Simulation summary

DD-RSH-CAM gives V<sub>H</sub> in potassium germyl (P2<sub>1</sub>/m) (remark: From another starting structure this defect rearranged the whole cell, so a lower form exists, its energies are upper limits, and its levels may be wrong) a transition level above valence band (+1/0) of 1.48 eV, a transition level below conduction band (+1/0) of 2.64 eV, a transition level above valence band (0/-1) of 2.91 eV and a transition level below conduction band (0/-1) of 1.21 eV.
r²SCAN+rVV10 gives a chemically disordered alloy of Hg<sub>x</sub>Ge<sub>1−x</sub>Te (x = 0.633) (F-43m) (remark: The cell didn't keep the structure that is given, since its atoms moved up to 1.7 Å from their sites and it was strained by 25%, so its values are those of a distorted form) a formation energy of -0.04 eV per atom.